formula  system  functional  remark  result
bare (100) face of Si with tilted dimers in p(2×2) periodicity  one impact of a neutral 50 eV Ne atom, 0° off normal, aimed 0.1 Å from the uppermost Si, initial line of flight 0.10 Å from top Si and 1.82 Å from Si at depth 1.4 Å, T_sub = 0 K, at the time step with the largest force on the projectile  r2SCAN molecular dynamics  the pseudopotentials make the closest collision's repulsion too low; one trajectory, not a mean  force acting on the projectile 109.9 eV/Å; nearest-neighbour projectile–Si separation d_NN 0.98 Å; projectile's kinetic energy 6.00 eV
(101) surface of α-cristobalite SiO2 with a single-silanol density of 4.9 per nm²  one impact of a neutral 25 eV Ar atom, incident along the normal, aimed at a point 0.1 Å from the highest Si atom, on a line that passes 0.87 Å from O at the top and 1.68 Å from H 0.1 Å above the top, slab at 0 K, at the moment of the greatest force on the projectile  r2SCAN molecular dynamics  one trajectory, not a mean  force acting on the projectile 20.4 eV/Å; nearest-neighbour projectile–O separation d_NN 1.72 Å; instantaneous penetration depth of the projectile from the topmost host atom (negative above it) -1.18 Å